DFT results

Formula, Method, Remark, Result
"P for Si in plane 3 (site 1, with 4 Si as neighbours) at a contact of amorphous Co0.50Si0.50 on Si, sample 1", "PET-MAD (a learned potential, unrelaxed)", -, segregation energy from the bulk -0.16 eV
"Sb for Si in plane 2 (site 1, with 3 Ge and 1 Si as neighbours) at a contact of amorphous Ti0.50(Si,Ge)0.50 on Si0.5Ge0.5, wide sample 1", HSE06 + SOC, -, segregation energy from the bulk -1.06 eV; shift of the electron barrier -0.196 eV
Σ = 11 (113) boundary in copper, r²SCAN, -, boundary energy 0.357 J/m²; excess volume 0.152 Å; specific resistance 0.06132 fΩ m²
the insertion of BCl into H3Si-Cl, "OrbMol (a learned potential, on PBE0 structures)", -, binding energy of the complex 4.65 kJ/mol; insertion barrier 23.00 kJ/mol; reaction energy -229.41 kJ/mol
"P hopping along O-Si⁴⁺-O at a Si(111)/SiO2 interface, model A (around 36: Si-O-Si 159° and 132°)", PET-MAD (a learned potential), -, energy change in the hop 0.813 eV; migration barrier 2.19 eV
"a-Ti₀.₅₀Ge₀.₅₀/Ge interface model 1 with B_Ge in plane 2 (site 2, 4 Ge in the first shell)", "r2SCAN (VASP, relaxed, force limit: 0.01)", -, segregation energy from the bulk 0.213 eV; shift of the electron barrier 0.214 eV; volume added by the dopant -17.3 Å³
"O hopping along O-Si⁴⁺-CH2(for O) at a thick Si(001)/SiO2 interface, model D (around 16: Si-O-Si 131° and 139°)", PET-MAD (a learned potential), -, energy change in the hop -3.87 eV; migration barrier 0.169 eV
O* on strained Sc(0001) (ε = -2.5%), "r2SCAN (our DFT code, free layers: 2, k points: 12, layers: 4, vacuum ang: 18)", -, O adsorption energy at 1/4 ML -6.70 eV; O adsorption energy from 1/4 to 1/2 ML -6.71 eV; O adsorption energy from 1/2 to 1 ML -6.70 eV; change in work function at 1/4 ML -0.11 eV
O on 2 ML Ir/V(110) under -3.7% strain, PET-MAD (a learned potential), -, O adsorption energy at 1/4 ML -4.82 eV; O adsorption energy from 1/4 to 1/2 ML -0.345 eV; O adsorption energy from 1/2 to 1 ML -0.105 eV; upright O vibration at 1/4 ML 502 cm⁻¹
O/Ru(1 ML)/Pd/Ru(0001) system subjected to +5% strain, PET-MAD (a learned potential), -, O adsorption energy at 1/4 ML -4.51 eV; O adsorption energy from 1/4 to 1/2 ML -3.81 eV; O adsorption energy from 1/2 to 1 ML -3.04 eV; upright O vibration at 1/4 ML 452 cm⁻¹
C-decorated Σ3(111) GB in Mo (interstitial position 1), PET-MAD (a learned potential), -, segregation energy per defect -1.60 eV; excess volume 0.364 Å
O* on Pt(111), "r2SCAN (VASP, four layers)", -, O adsorption energy at 1/4 ML -1.18 eV; O adsorption energy from 1/4 to 1/2 ML -0.628 eV; O adsorption energy from 1/2 to 1 ML 0.569 eV; change in work function at 1/4 ML 0.09 eV
"S for Si in the film (site 1, with 2 Ti and 3 Si as neighbours) at a contact of amorphous Ti0.50Si0.50 on Si, wide sample 3", "a tunnelling model on r2SCAN (VASP, unrelaxed)", -, log10 of the contact resistivity in Ω cm² -9.38
"In for Si in plane 2 (site 4, with 4 Si as neighbours) at a contact of amorphous Mo0.33Si0.67 on Si, sample 2", "PET-MAD (a learned potential, unrelaxed)", -, segregation energy from the bulk -0.427 eV
O/Al(1 ML)/Ag/Al(111) system, PET-MAD (a learned potential), -, O adsorption energy at 1/4 ML -5.33 eV; O adsorption energy from 1/4 to 1/2 ML -5.78 eV; O adsorption energy from 1/2 to 1 ML -6.41 eV; upright O vibration at 1/4 ML 404 cm⁻¹
"Mg hopping along O-Si⁴⁺-O in amorphous SiO2, model A (around 1: Si-O-Si 119° and 138°)", PET-MAD (a learned potential), -, energy change in the hop -0.551 eV; migration barrier 0.267 eV
"oxygen on Mo(110), after 3 L of O2 at 350 K", kinetic Monte Carlo on BEEF-vdW (VASP), -, oxygen coverage 0.47 ML
O* on the Ni(111)-supported Fe monolayer with +3% applied strain, PET-MAD (a learned potential), -, O adsorption energy at 1/4 ML -4.79 eV; O adsorption energy from 1/4 to 1/2 ML -4.20 eV; O adsorption energy from 1/2 to 1 ML -3.20 eV; upright O vibration at 1/4 ML 534 cm⁻¹
"Se dopant occupying the Ge position surrounded by 5 Ti and 1 Si within amorphous Ti₀.₅₀(Si,Ge)0.50 in contact with Si₀.₅Ge₀.₅ (site 1 of sample 10)", "PET-MAD (a learned potential, unrelaxed)", -, segregation energy from the bulk -2.89 eV
insertion BF + H₃Si–SiH₂SiH₃ → H₃Si–BF–SiH₂SiH₃, MP2 (Psi4), -, insertion barrier 92.35 kJ/mol; reaction energy -147.97 kJ/mol; singlet-triplet gap of the attacker 320.09 kJ/mol
"Σ13(134) iridium grain boundary with S substituted at the spacious site, Si substituted at the compressed site and one H atom in interstitial void 2", PET-MAD (a learned potential), -, segregation energy per defect -0.993 eV; boundary energy 0.426 J/m²; excess volume 1.06 Å
Ru grain boundary on (10-14) with interstitial hole 2 occupied by Cl, "LDA (SIESTA, on a learned potential's structure, single-ζ)", -, specific resistance 0.6721 fΩ m²
Ru grain boundary on (10-11) with interstitial hole 3 occupied by S, PET-MAD (a learned potential), -, segregation energy per defect -0.218 eV; boundary energy 0.134 J/m²; excess volume 1.04 Å
O* on strained Hf(0001) (ε = +1.5%), HSE06 (VASP), may be unconverged, change in work function at 1/4 ML -0.28 eV
insertion SiHCl + H₃Si–NH₂ → H₃Si–SiHCl–NH₂, CCSD(T) at the basis limit, -, binding energy of the complex 86.44 kJ/mol; insertion barrier -20.66 kJ/mol; reaction energy -201.64 kJ/mol
"Σ13(320) grain boundary in Cu with O for its roomy atom and S for its tight atom, in a 2-fold cell", PET-MAD (a learned potential), -, segregation energy per defect 0.0154 eV; excess volume 0.883 Å
"elementary boron diffusion step along Sn–O–C at the interface of SiO₂ with Si(001) (model B, strained by -1.2%, substitutional tin at Si²⁺ and carbon at Si³⁺, crossing bridge 19 with a Si–O–Si bond angle of 148 degrees)", PET-MAD (a learned potential), -, formation energy relative to the atom in crystalline Si 2.09 eV; energy change in the hop -1.11 eV
"As for Ge in the film (site 2, with 4 Ti, 1 Ge and 1 Si as neighbours) at a contact of amorphous Ti0.62(Si,Ge)0.38 on Si0.5Ge0.5, sample 2", "PET-MAD (a learned potential, unrelaxed)", -, segregation energy from the bulk -0.898 eV
silicon contacted by amorphous Ti₀.₅₀Si₀.₅₀ (wide sample 8) with As in place of Si at site 1 of plane 4 (4 neighboring Si atoms), "PET-MAD (a learned potential, unrelaxed)", -, segregation energy from the bulk -0.219 eV
"Ga substituting for Ge on the film side of the interface between Ge and amorphous Ti₀.₅₀Ge₀.₅₀ (sample 1, site 7, coordinated by 7 Ti and 1 Ge)", r²SCAN, -, "volume added by the dopant 2.03 Å³; energy left once the dopant is taken out 0.00015 eV; volume change left once the dopant is taken out, in size 0.20 Å³"
"B for Si in plane 1 (site 1, with 1 Ti, 1 Ge and 3 Si as neighbours) at a contact of amorphous Ti0.50(Si,Ge)0.50 on Si0.5Ge0.5, sample 1", "r2SCAN (VASP, relaxed, k points: 4)", -, segregation energy from the bulk -0.384 eV; shift of the electron barrier 0.232 eV; volume added by the dopant -11.6 Å³
"B for Si in the film (site 11, with 7 Ti and 2 Si as neighbours) at a contact of amorphous Ti0.50Si0.50 on Si, sample 8", "a tunnelling model on r2SCAN (VASP, relaxed)", -, log10 of the contact resistivity in Ω cm² -8.84